[r2SCAN] SiO2 (P41212), (101) surface, α-cristobalite structure, 16.1 Å slab, relaxed in the 1×1 cell, cut between atomic planes 0.43 Å apart, with O outermost on both sides, for the O atom 1.15 Å below the outermost atom (remark: may depend on the slab's thickness; the slab may have begun to change phase, so it may depend on the thickness; the clean faces are a reconstruction, which may need heat to form): outward displacement from the bulk site = 0.01 Å, lateral displacement from the bulk site = 1.43 Å, Bader charge = -1.63 e, shortest O-Si distance = 1.614 Å